First-principles data

compound  symmetry  method  remark  result
RuMoTaV  #99  PBEsol  -  stiffness matrix element C13 159.2 GPa; stiffness matrix element C33 460.6 GPa; stiffness matrix element C44 87.78 GPa; ħω_p (directional average) 4.393 eV; basal-plane Drude plasma energy ħω_p 4.420 eV; ħω_p,c 4.337 eV
Pd₂TaHf₃  #99  HSE06  doubtful: it includes the strain energy of another functional's geometry  formation energy from the elements -0.49 eV atom⁻¹